DFT results

Task: estimate the PBEsol+SOC result for tetragonal NaBaAgVSe4 (space group I-4).
Answer: computed energy gap 0.0 eV

Task: estimate the hybrid DFT (HSE06) result for orthorhombic Sc2ZrO (space group Cmmm).
Answer: computed energy gap 0.0 eV

Task: estimate the DFT-PBEsol result for B2 VFe.
Answer: computed energy gap 0.0 eV

Task: estimate the QSGW result for rhombohedral LiSc2BiO6 (space group R3).
Answer: computed energy gap 4.7 eV

Task: estimate the mBJ result for dehydroxylated pyrophyllite (Al2Si4O11) (-1.5% uniaxial strain along [010]).
Answer: computed energy gap 6.8 eV

Task: estimate the hybrid DFT (HSE06) result for orthorhombic LuHfZr2 (space group Cmmm) (on the lattice of ScHfZr2).
Answer: computed energy gap 0.0 eV

Q: What does mBJ give for cubic Hg3CdTe4 (space group P-43m)?
A: The computed energy gap is 0.4 eV.

Task: estimate the DFT-PBEsol result for rhombohedral In5As2Sb3 (space group R3m) (+1.5% biaxial strain in the (11-20) plane, other dimensions held).
Answer: computed energy gap 0.0 eV
Measurements on unstrained InAs0.4Sb0.6 (alloy, F-43m) find an optical gap of 0.1 eV (298 K, approximate composition of gap minimum; may be raised by Moss-Burstein shift, optical absorption).

Q: What does HSE12s give for tetragonal Ag2Cu5Al (space group I4/mmm) (on the lattice of Ag2Zn5Al)?
A: The computed energy gap is 0.0 eV.

Task: estimate the hybrid DFT (HSE06) result for monoclinic Pb2Sn2Se3Te (space group Cm).
Answer: computed energy gap 0.5 eV

Task: estimate the MN12-L result for rhombohedral Fr4ZnAsP (space group R3m).
Answer: computed energy gap 0.0 eV

Q: What does hybrid DFT (HSE06) give for tetragonal CaAg2SnSe4 (space group I-4)?
A: The computed energy gap is 1.5 eV.

Q: What does HISS give for rhombohedral RhPt (space group R-3m)?
A: The computed energy gap is 0.0 eV.

Task: estimate the DD-r2SCANH result for ZrO2 (space group P42/nmc) (+2% biaxial strain in the (100) plane, other dimensions held).
Answer: computed energy gap 6.2 eV
Experimentally, unstrained ZrO2 (tetragonal, P42/nmc) has a band gap of 5.8 eV.

Q: What does r2SCAN-L give for tetragonal Cs2ZnCl2Br2 (space group I4/mmm) (on the lattice of Cs2CdCl2Br2)?
A: The computed energy gap is 3.1 eV.

Q: What does BLYP give for monoclinic MoW2Ru3Ni6 (space group C2/m)?
A: The computed energy gap is 0.0 eV.